| Crystal | Space group | System | Theory | Remark | Result |
|---|---|---|---|---|---|
| wurtzite ZnO (0001) slab model (space group P63mc, 6 cation layers, no substrate) | - | 2×2 periodicity, ion pairs adsorbed at 2 per 36 Å², NH2⁻ on the positive side and H⁺ on the negative side | LDA on r2SCAN+rVV10 geometries | not checked against measurements; the bare film is only metastable | NH3 adsorption energy per pair of charges placed on the faces, relative to the clean slab (negative if exothermic) -2.410 eV |
| a bilayer of PtSSe (Se-Pt-S from the bottom) on PtSe2 in AbC BcA stacking | - | sites lettered from the bottom, anions in capitals, strained to a common lattice | rev-vdW-DF2 with spin-orbit coupling | not checked against measurements | valence band edge vs. the vacuum level above the top surface (at 0.25 of the way along Γ→K) -6.114 eV; fraction of the VBM state localized on layer 1 from the bottom 64 %; fraction of the VBM state localized on layer 2 from the bottom 36 %; conduction band edge at a fraction 0.75 of the path from Γ to K with respect to the vacuum level above the slab -5.365 eV; layer 1 contribution to the CBM (layers counted from the bottom) 64 %; layer 2 contribution to the CBM (layers counted from the bottom) 36 % |
| H interstitial defect in a-In-Ga-Sn-Zn-O (In:Ga:Sn:Zn = 2:1:1:2 at.) | - | sample-averaged value | DD-PBE0 | a learned potential made the glass; the activation energy is too high, to judge by measurements on In-Ga-Zn oxides | long-range migration barrier from the lowest-energy site, charge state +1 1.40 eV |
| Co(acac)3 adsorbed on Co/Si-terminated CoSi2(110) | - | acac: acetylacetonate | r2SCAN+rVV10//rev-vdW-DF2 | the same calculation in rev-vdW-DF2 missed its lab check on binding energies | harmonic free energy of adsorption at 10 Pa and 200 °C -0.74 eV; harmonic free energy of adsorption at 10 Pa and 300 °C -0.35 eV; harmonic free energy of adsorption at 10 Pa and 400 °C 0.04 eV |
| adlayer of TiCp on Si/Ti-terminated Ti5Si3(0001) | - | surface cell area 1.44 nm² | rev-vdW-DF2 | at best metastable in rev-vdW-DF2 | work function for an areal density of 4.9 adsorbates per nm² 3.22 eV |
| amorphous mixed oxide of indium, gallium and zinc in the atomic proportions 4:2:3 | - | O atom (bonded to 2 In and 2 Zn; 3.55 Å from the defect) at an O vacancy holding two H (charge 0; as two H on metals; the missing O was bonded to 1 In, 1 Ga and 2 Zn; nearest metals Ga at 1.6 Å, Zn at 1.9 Å, In at 2.5 Å, Zn at 2.7 Å and Zn at 3.4 Å) | LAK on r2SCAN geometries | such values missed their lab check; a learned potential made the glass | ¹⁷O C_Q -1.79 MHz |
| α-quartz SiO2 | - | (H_i + S_O) complex, spin-polarized, total moment 1 μB at charge state 0 and 0 μB at charge state -1, not the lowest-energy structure but a metastable one at charge state 0 | r2SCAN + one-dimensional multiphonon theory with HSE06 coupling | one charge is never the lowest (negative U); from an extrapolated curve; other routes probably dominate; such values missed their lab check badly, and real capture can be far faster | direct multiphonon hole capture cross-section at 300 K, charge state -1 7.2e-21 cm² |
| Cu | Fm-3m | ordered alloy with gallium at a site fraction x = 1/16 on the copper sublattice, neutral Cu15Ga cell of space group Im-3m, uniaxial tension along [110], other stress components relaxed | r²SCAN | - | transverse strain perpendicular to the loading direction and to [001] at 1% tensile strain 0.2 %; transverse strain perpendicular to the loading direction and to [001] at 2.5% tensile strain 0.4 %; transverse strain perpendicular to the loading direction and to [001] at 5% tensile strain 1.0 %; transverse strain perpendicular to the loading direction and to [001] at 6.2% tensile strain 1.3 %; transverse strain perpendicular to the loading direction and to [001] at 6.9% tensile strain 1.6 %; transverse strain perpendicular to the loading direction and to [001] at 7.5% tensile strain 1.8 % |